Simulation summary

GaCl4 in C2/m by r²SCAN+rVV10 shifted to the HSE06 gap => refractive index along the b axis at 589 nm 1.64, refractive index at 589 nm at 9° to the c axis 1.71, principal refractive index at 589 nm (axis close to the bc-plane normal) 1.87
SiSb2 in Pbam by r²SCAN+rVV10 shifted to the HSE06 gap => index of refraction along a at a wavelength of 589 nm 4.90, refractive index along the b axis at 589 nm 5.37, RI at 589 nm (along c) 5.52